With HSE12s, we obtain for D03 Fe3Ga a total magnetic moment per atom of 2.28 Bohr magnetons per atom.